Computed values

1. PtTe15O48 (R-3): r2SCANh (remark: the magnetic order is undecided) net magnetization 0.0 μB per atom